First-principles data

ωB97M-V//ωB97X-D3(BJ) run on gas-phase dissociation InMe3(thf)⁺ → InMe3 + THF⁺, thf: tetrahydrofuran (remark: not checked against measurements) finished: energy change on dissociation at 0 K = 2.53 eV
ωB97M-V//ωB97X-D3(BJ) run on gas-phase dissociation RhCp(CO)(NCMe)⁺ → Rh(CO)(NCMe)⁺ + Cp, NCMe: acetonitrile (remark: not checked against measurements; a ground state's spin is unsure) finished: energy change on dissociation at 0 K = 3.43 eV
ωB97M-V//ωB97X-D3(BJ) run on gas-phase dissociation InEt2Cl⁺ → InEt2 + Cl⁺ (remark: not checked against measurements) finished: energy change on dissociation at 0 K = 9.04 eV
ωB97M-V//ωB97X-D3(BJ) run on PF2 + O⁺ dissociation channel of isolated POF2⁺ (remark: not checked against measurements) finished: energy change on dissociation at 0 K = 8.83 eV
ωB97M-V//ωB97X-D3(BJ) run on gas-phase dissociation RhCp(C2H4)(CO)⁺ → Rh(C2H4)(CO) + Cp⁺ (remark: not checked against measurements) finished: energy change on dissociation at 0 K = 4.80 eV
ωB97M-V//ωB97X-D3(BJ) run on H⁻ + In(OH) dissociation channel of isolated InH(OH)⁻ (remark: not checked against measurements) finished: energy change on dissociation at 0 K = 1.86 eV
ωB97M-V//ωB97X-D3(BJ) run on reaction MoI5⁺(g, rearranged) → MoI4⁺(g) + I(g) (remark: not checked against measurements; a ground state's spin is unsure) finished: energy change on dissociation at 0 K = 0.43 eV
ωB97M-V//ωB97X-D3(BJ) run on loss of CO from gas-phase FeI(CO)2⁺ to form FeI(CO)⁺ (remark: not checked against measurements) finished: energy change on dissociation at 0 K = 1.03 eV
ωB97M-V//ωB97X-D3(BJ) run on gas-phase dissociation HiPr-fmd⁺ → CH3CHNCHNHCH(CH3)2⁺ + CH3, parent molecule: N,N'-diisopropylformamidine (remark: not checked against measurements) finished: energy change on dissociation at 0 K = 0.87 eV
ωB97M-V//ωB97X-D3(BJ) run on Br⁻ + LaBr(NH2) dissociation channel of isolated LaBr2(NH2)⁻ (remark: not checked against measurements) finished: energy change on dissociation at 0 K = 2.52 eV
ωB97M-V//ωB97X-D3(BJ) run on Br⁻ + SiHClBr dissociation channel of isolated SiHClBr2⁻ (remark: not checked against measurements) finished: energy change on dissociation at 0 K = 1.51 eV
ωB97M-V//ωB97X-D3(BJ) run on the gas-phase dissociation (SiMe2OMe)2O⁺ (rearranged) → CH3OSi(CH3)2OSi(CH3)2OCH2⁺ (rearranged) + H, parent molecule: 1,3-dimethoxytetramethyldisiloxane (remark: not checked against measurements) finished: energy change on dissociation at 0 K = 1.20 eV
ωB97M-V//ωB97X-D3(BJ) run on gas-phase dissociation LaEtCl2⁻ → LaEtCl⁻ (rearranged) + Cl (remark: not checked against measurements) finished: energy change on dissociation at 0 K = 5.42 eV
ωB97M-V//ωB97X-D3(BJ) run on gas-phase dissociation Ir(chd)⁻ → Ir⁻ + chd, chd: 1,3-cyclohexadiene (remark: not checked against measurements) finished: energy change on dissociation at 0 K = 1.38 eV
ωB97M-V//ωB97X-D3(BJ) run on gas-phase dissociation TiCl(OEt)⁻ → TiCl + OEt⁻ (remark: not checked against measurements) finished: energy change on dissociation at 0 K = 4.13 eV
ωB97M-V//ωB97X-D3(BJ) run on gas-phase dissociation borazine⁺ → H5B3N3⁺ (SMILES [B]1NBNBN1) + H (remark: not checked against measurements) finished: energy change on dissociation at 0 K = 1.27 eV